Computed values

1. RbLi₂IBr₂ (P2₁/m): r²SCAN+rVV10 mean Bader basin volume (Rb) 30.9 Å³, mean Bader basin volume (Li) 3.8 Å³, mean Bader basin volume (I) 57.2 Å³, mean Bader basin volume (Br) 44.6 Å³
2. CH₅N₇O₃ (C2/c): r²SCAN+rVV10 mean Bader basin volume (C) 4.5 Å³, mean Bader basin volume (H) 2.7 Å³, mean Bader basin volume (O) 15.5 Å³, mean Bader basin volume (N) 11.7 Å³
3. ordered MgI₀.₅Br₁.₅ (P3̄m1): r²SCAN+rVV10 mean Bader basin volume (Mg) 6.0 Å³, mean Bader basin volume (I) 46.5 Å³, mean Bader basin volume (Br) 37.8 Å³
4. YIr₂GaB (Cmcm): r2SCAN meta-GGA mean Bader basin volume (Y) 14.8 Å³, mean Bader basin volume (Ir) 22.3 Å³, mean Bader basin volume (Ga) 12.7 Å³, mean Bader basin volume (B) 9.4 Å³
5. BaMn₂Sn₂ (I4/mmm): r2SCAN meta-GGA mean Bader basin volume (Ba) 27.9 Å³, mean Bader basin volume (Mn) 18.4 Å³, mean Bader basin volume (Sn) 34.1 Å³
6. CuTa₄Te₄Se₄ (F4̄3m): r2SCAN meta-GGA mean Bader basin volume (Cu) 16.5 Å³, mean Bader basin volume (Ta) 15.0 Å³, mean Bader basin volume (Te) 32.3 Å³, mean Bader basin volume (Se) 28.5 Å³
7. Cs₂RbTiBr₆ (Pmmn): r²SCAN+U+rVV10 mean Bader basin volume (Cs) 41.7 Å³, mean Bader basin volume (Rb) 27.0 Å³, mean Bader basin volume (Ti) 10.3 Å³, mean Bader basin volume (Br) 41.3 Å³
8. NaHoGeO4 (Pnma): r2SCAN meta-GGA mean Bader basin volume (Na) 8.3 Å³, mean Bader basin volume (Ho) 13.6 Å³, mean Bader basin volume (Ge) 8.0 Å³, mean Bader basin volume (O) 16.4 Å³
9. KCu4Cl7 (Pmn21): r²SCAN+U+rVV10 mean Bader basin volume (K) 23.4 Å³, mean Bader basin volume (Cu) 13.1 Å³, mean Bader basin volume (Cl) 27.8 Å³
10. AgAuGa₂Te₄ (I4̄): r²SCAN+rVV10 mean Bader basin volume (Ag) 24.7 Å³, mean Bader basin volume (Au) 29.1 Å³, mean Bader basin volume (Ga) 18.3 Å³, mean Bader basin volume (Te) 37.0 Å³
11. Bi₆O₅F₈ (P1): r2SCAN meta-GGA mean Bader basin volume (Bi) 17.6 Å³, mean Bader basin volume (O) 13.7 Å³, mean Bader basin volume (F) 13.6 Å³
12. Mg₃Ag₇Zn₂ (I4/mmm): r2SCAN meta-GGA mean Bader basin volume (Mg) 6.0 Å³, mean Bader basin volume (Ag) 21.8 Å³, mean Bader basin volume (Zn) 16.3 Å³